First-principles data

| formula | system | functional | remark | result |
|---|---|---|---|---|
| amorphous SiO₂ with 4.1 OH/nm² | reaction Ru(PhEt)(Et-chd) → Ru(PhEt)* + Et-chd (Ru(PhEt)(Et-chd) = (1-ethyl-1,4-cyclohexadiene)(ethylbenzene)ruthenium) at a full inhibitor layer of trimethoxy(propyl)silane (bound by Si(nPr)(OMe)3 + H* → SiC5H13O2* + CH4O; 2.8 per nm²), 1.45 nm² cell, gas at 10 Pa | transition-state theory on HSE06-D3(BJ)//r2SCAN+rVV10 | not checked against measurements; from a constrained structure, not a true saddle; one patch of a glass that a learned potential made; the slab has a lower form; with estimated vibrations | log10 of the rate constant from the adsorbed state in s⁻¹ at 250 °C -45.8 |
| (110)-oriented silicon terminated with one hydrogen per topmost surface atom | reaction Si3H8 → SiH(SiH3)2* + H* (opening one of the surface's Si-Si bonds), 1.25 nm² cell, gas at 10 Pa | transition-state theory on ωB97M-V//r2SCAN+rVV10 | r2SCAN+rVV10 missed its lab check on sticking probabilities; with estimated vibrations | log10 of the rate constant from the adsorbed state in s⁻¹ at 250 °C -15.1 |
| hydroxylated monoclinic ZrO2(-111), with 4.5 bridging OH per nm², carrying the product of O-H* + Ru(cymene)(chd) → O-Ru(cymene)(chd·H)* | reaction Ru(cymene)(chd·H)* + H2 → Ru(chd·H)(H2)* + cymene (with the co-reactant's H-H bond parted), 1.33 nm² cell, gas at 10 Pa | transition-state theory on optB88-vdW//r2SCAN+rVV10 | not checked against measurements; a higher saddle may lie on the way; a lower path may exist; the saddle covers only part of the step | log10 of the rate constant from the adsorbed state in s⁻¹ at 250 °C 6.4 |
| bare Cu(111) surface | reaction [C4H9S]* + Ta(NtBu)(NMe2)3 → NMe2* + [C4H9S]Ta(NtBu)(NMe2)2* (Ta(NtBu)(NMe2)3 = (tert-butylimido)tris(dimethylamido)tantalum) at a full inhibitor layer of butanethiol (bound by BuSH → C4H9S* + ½ H2; 6.1 per nm²), less one molecule per cell,, 1.48 nm² cell, gas at 10 Pa | transition-state theory on optB88-vdW//r2SCAN+rVV10 | not checked against measurements; a higher saddle may lie on the way; a surface atom is drawn up, over an unknown barrier; an inhibitor lifts off the surface, over an unknown barrier; an unconfirmed saddle; includes a rearrangement of the surface; the top may be a constrained point on the way into the layer; with estimated vibrations | log10 of the rate constant from the adsorbed state in s⁻¹ at 250 °C -9.4 |
| bare Ru(0001) surface | reaction Ru(tmm)(CO)3 → Ru(tmm)(CO)2* + CO* (Ru(tmm)(CO)3 = tricarbonyl(trimethylenemethane)ruthenium) at a full inhibitor layer of (3-aminopropyl)triethoxysilane (bound by APTES → SiC9H22NO3* + ½ H2; 1.3 per nm²), 1.57 nm² cell, gas at 10 Pa | transition-state theory on optB88-vdW//r2SCAN+rVV10 | not checked against measurements; from a constrained structure, not a true saddle; the inhibitors move aside, over an unknown barrier; the rate leaves out the wait in a deeper state, so may be far too fast; the top may be a constrained point on the way into the layer; with estimated vibrations | log10 of the rate constant from the adsorbed state in s⁻¹ at 250 °C 7.1 |
| clean TiN (100) facet | reaction [C3H5O]* + Ru(tmm)(CO)3 → [C3H5O]Ru(tmm)(CO)2* + CO (Ru(tmm)(CO)3 = tricarbonyl(trimethylenemethane)ruthenium) at a full inhibitor layer of acetone (bound by acetone → C3H5O* + ½ H2; 3.4 per nm²), 1.78 nm² cell, gas at 10 Pa | transition-state theory on optB88-vdW//r2SCAN+rVV10 | not checked against measurements; a higher saddle may lie on the way; from a constrained structure, not a true saddle; its electronic state is in doubt; the constraint may raise the top; the true top may be higher; with estimated vibrations | log10 of the rate constant from the adsorbed state in s⁻¹ at 250 °C -14.3 |
| disordered RuO₂ on Ru(0001) with an OH density of 3.8 nm⁻² (ruthenium native-oxide model) | reaction [C5H7O2]* + Ru(tmm)(CO)3 → [C5H7O2]Ru(tmm)(CO)2* + CO (Ru(tmm)(CO)3 = tricarbonyl(trimethylenemethane)ruthenium) at a full inhibitor layer of acetylacetone (enol) (bound by Hacac + OH* → C5H7O2* + H2O; 2.5 per nm²), less one molecule per cell,, 1.57 nm² cell, gas at 10 Pa | transition-state theory on rev-vdW-DF2//r2SCAN+rVV10 | not checked against measurements; a structure isn't fully relaxed; an upper limit; from a constrained structure, not a true saddle; its electronic state is in doubt; one patch of a glass that a learned potential made; the true top may be higher; with estimated vibrations | log10 of the rate constant from the adsorbed state in s⁻¹ at 250 °C -13.4 |
| Cl/Si₀.₅Ge₀.₅(100)-(2×1) (two Cl per dimer, one on each atom) | reaction Si3H8 → SiH(SiH3)2* + H*, 1.22 nm² cell, gas at 10 Pa | transition-state theory on rev-vdW-DF2//r2SCAN+rVV10 | this method missed its lab check on sticking probabilities; one random arrangement of the alloy; with estimated vibrations | log10 of the rate constant from the adsorbed state in s⁻¹ at 250 °C -3.7 |
| bare W(110) surface | reaction SiH3(NSi2H6) → SiH3* + NSi2H6* at a full inhibitor layer of aniline (bound by aniline → C6H6N* + ½ H2; 2.7 per nm²), 1.48 nm² cell, gas at 10 Pa | transition-state theory on rev-vdW-DF2//r2SCAN+rVV10 | not checked against measurements; an unconfirmed saddle; other bonds change too; the true top may be higher; with estimated vibrations | log10 of the rate constant from the adsorbed state in s⁻¹ at 250 °C 11.8; log10(k_rev/s⁻¹) at 250 °C 9.6; log10 of the forward turnover frequency in s⁻¹ at 250 °C, neglecting the reverse reaction 4.2 |
| Mo(110)-(2×1)-O (0.5 ML, threefold hollow sites) | reaction Hf(NMe2)4 → HfC6H18N3* + C2H6N* (Hf(NMe2)4 = tetrakis(dimethylamido)hafnium) at a full inhibitor layer of aniline (bound by aniline → C6H6N* + ½ H2; 3.9 per nm²), less one molecule per cell,, 1.82 nm² cell, gas at 10 Pa | transition-state theory on rev-vdW-DF2//r2SCAN+rVV10 | not checked against measurements; from a constrained structure, not a true saddle; the inhibitors move aside, over an unknown barrier; the top may be a constrained point on the way into the layer; with estimated vibrations | log10 of the rate constant from the adsorbed state in s⁻¹ at 250 °C -12.3 |
| amorphous HfO₂ with 6.7 OH/nm² | reaction O-H* + Hf(NMe2)4 → O-Hf(NMe2)3* + HNMe2 (Hf(NMe2)4 = tetrakis(dimethylamido)hafnium) at a full inhibitor layer of pinacolborane (bound by HBpin + H* → BC6H12O2* + H2; 3.3 per nm²), less one molecule per cell,, 1.19 nm² cell, gas at 10 Pa | transition-state theory on ωB97M-V//r2SCAN+rVV10 | not checked against measurements; a surface atom is drawn up, over an unknown barrier; an unconfirmed saddle; one patch of a glass that a learned potential made; with estimated vibrations | log10 of the rate constant from the adsorbed state in s⁻¹ at 250 °C -16.3 |
| Co native oxide surface model: wurtzite CoO(0001), 5.7 OH/nm², all bridging | reaction Mo(NtBu)2(NMe2)2 → Mo(NtBu)2(NMe2)* + NMe2* (Mo(NtBu)2(NMe2)2 = bis(tert-butylimido)bis(dimethylamido)molybdenum), 1.40 nm² cell, gas at 10 Pa | transition-state theory on optB88-vdW//r2SCAN+rVV10 | r2SCAN+rVV10 missed its lab check on sticking probabilities; a lower path may exist; this method nearly closes the oxide's gap; with estimated vibrations | log10 of the rate constant from the adsorbed state in s⁻¹ at 250 °C 5.8 |